Calculated properties

When La3Pd2Zn2Ge4 [No. 71] is calculated with r²SCAN, the interband ε2 at 0.5 eV is 44, the interband ε2 at 0.75 eV is 31, the interband ε2 at 1 eV is 25, the interband ε2 at 1.25 eV is 19, the interband ε2 at 1.5 eV is 18 and the interband ε2 at 2 eV is 17.

When Ni3TiSe2S2 [No. 35] is calculated with r²SCAN, the volume scaling exponent of the magnetic moment is 1.36 and the hydrostatic bulk modulus is 37.5 GPa.

We ran r²SCAN on Ca3Mg2Pd4 [No. 12] and found that its free-carrier plasma energy without interband screening is 4.72 eV, its unscreened plasma energy (minimum over polarisation directions) is 3.90 eV, its lowest plasmon energy ħω_pl is 7.34 eV, its −ε1/ε2 at 633 nm is 0.69, its solar energy absorption of an opaque layer is 35 % and its daylight transmittance of a 10 nm film is 47 %.

We ran r²SCAN on Sc2GaAlC [No. 123] and found that its average Bader volume of Sc is 11.1 Å3, its average Bader volume of Ga is 29.6 Å3, its average Bader volume of Al is 9.9 Å3 and its average Bader volume of C is 18.4 Å3.

When ZrFeRu2C [No. 123] is calculated with r²SCAN, the interband ε2 at 0.5 eV is 23, the interband ε2 at 0.75 eV is 19, the interband ε2 at 1 eV is 18, the interband ε2 at 1.25 eV is 15, the interband ε2 at 1.5 eV is 20 and the interband ε2 at 2 eV is 27.

When LaPd2SnSb [P4/nmm] is calculated with HSE, the calculated energy gap is 0.0 eV.

We ran r²SCAN shifted to the HSE06 gap on K2HgSnO4 [No. 5] and found that its refractive index along the b axis at 589 nm is 1.88, its refractive index n at 4° from [100] (λ = 589 nm) is 1.89 and its index of refraction at 589 nm almost perpendicular to the ab-plane is 2.04.

When ScInF4 [C2/c] is calculated with r²SCAN, the electric field gradient (EFG) Vzz at scandium nuclei is -2.52 ×10²¹ V/m², the electric field gradient asymmetry η at the scandium nucleus is 0.21, the abs(CQ) for Sc is 13.4 MHz, the highest-frequency Sc NQR line is 2.86 MHz, the electric field gradient (EFG) Vzz at indium nuclei is -7.03 ×10²¹ V/m² and the electric field gradient asymmetry η at the indium nucleus is 0.06.